Simulation summary

Within r2SCAN meta-GGA, an In atom (bonded to 6 O; to 5 O without the defect; 2.55 Å from the defect) at interstitial H (charge -1; as a hydroxyl; nearest metals In at 2.4 Å, In at 2.5 Å, In at 2.6 Å, In at 2.8 Å and In at 3.1 Å) in amorphous-phase In$_2$O$_3$ (remark: such values missed their lab check, which had only other elements; a learned potential made the glass; the structure isn't a minimum in HSE06; metals trap two of the electrons, and in HSE06 such forms are almost never as stable as charge +1; includes a lasting rearrangement of the glass; the sign means little, as η is near 1) is found to have a ¹¹⁵In NMR quadrupolar coupling parameter C_Q of 140 MHz and a quadrupolar asymmetry of 0.93.
An In atom (bonded to 6 O at 2.07 to 2.38 Å) in amorphous-phase InGaZnO$_4$ (non-defective cell, melt-quench realization 8) was studied in r2SCAN meta-GGA (remark: such values missed their lab check, which had only other elements; a learned potential made the glass), where its ¹¹⁵In NMR quadrupolar coupling parameter C_Q equals -248 MHz and its quadrupolar asymmetry equals 0.59.
Within LAK on r2SCAN geometries, an In atom (bonded to 6 O; 2.99 Å from the defect) at an O vacancy holding two H (charge +2; as one H on metal and a hydroxyl; the missing O was bonded to 1 In, 1 Ga and 2 Zn; nearest metals In at 1.8 Å, Zn at 2.0 Å, Zn at 2.2 Å, Ga at 2.4 Å and Zn at 3.6 Å) in amorphous InGaZnO_x (In/Ga/Zn molar ratio 2/1/1) (remark: such values missed their lab check, which had only other elements; a learned potential made the glass) is found to have a ¹¹⁵In NMR quadrupolar coupling parameter C_Q of 143 MHz.
Within HSE06 on r2SCAN geometries, an In atom (bonded to 6 O at 2.09 to 2.35 Å) in amorphous oxide of In and Zn in the atomic ratio 1:1 (non-defective cell, melt-quench realization 1) (remark: such values missed their lab check, which had only other elements; a learned potential made the glass) is found to have a ¹¹⁵In NMR quadrupolar coupling parameter C_Q of -146 MHz.
An In atom (bonded to 5 O; 2.85 Å from the defect) at interstitial H (charge +1; as a hydroxyl; nearest metals Zn at 2.3 Å, Zn at 2.4 Å, In at 2.6 Å, In at 2.6 Å and In at 2.8 Å) in amorphous InGaZnO_x (In/Ga/Zn molar ratio 3/1/2) was studied in r2SCAN meta-GGA (remark: such values missed their lab check, which had only other elements; a learned potential made the glass), where its ¹¹⁵In NMR quadrupolar coupling parameter C_Q equals 208 MHz and its quadrupolar asymmetry equals 0.57.
An In atom (neighbours O at 2.06, 2.08, 2.12, 2.12 and 2.62 Å; nearest metal Zn at 3.00 Å; 2.59 Å from the defect) at an O vacancy (charge +2; the missing O was bonded to 2 In and 1 Zn; nearest metals In at 2.6 Å, In at 2.6 Å, Zn at 2.9 Å, Ga at 3.1 Å and In at 3.5 Å) in amorphous In-Ga-Zn oxide (In:Ga:Zn = 3:1:1) was studied in LAK on r2SCAN geometries (remark: such values missed their lab check, which had only other elements; a learned potential made the glass; includes a lasting rearrangement of the glass), where its ¹¹⁵In NMR quadrupolar coupling parameter C_Q equals 420 MHz and its quadrupolar asymmetry equals 0.27.
Within r2SCAN meta-GGA, an In atom (bonded to 6 O; 2.87 Å from the defect) at interstitial H (charge -1; as a hydroxyl; nearest metals Ga at 2.5 Å, Ga at 2.6 Å, Ga at 2.6 Å, In at 2.9 Å and In at 2.9 Å) in amorphous InGaZnO_x (In/Ga/Zn molar ratio 2/3/1) (remark: such values missed their lab check, which had only other elements; a learned potential made the glass; it may ionize in a larger cell; metals trap two of the electrons, and in HSE06 such forms are almost never as stable as charge +1; the sign means little, as η is near 1) is found to have a ¹¹⁵In NMR quadrupolar coupling parameter C_Q of -151 MHz and a quadrupolar asymmetry of 0.96.
Within r2SCAN meta-GGA, an In atom (bonded to 5 O at 2.01 to 2.23 Å) in amorphous In-Ga-Zn oxide (In:Ga:Zn = 10:1:1) (defect-free, quenched sample 2) (remark: such values missed their lab check, which had only other elements; a learned potential made the glass) is found to have a ¹¹⁵In NMR quadrupolar coupling parameter C_Q of 343 MHz and a quadrupolar asymmetry of 0.70.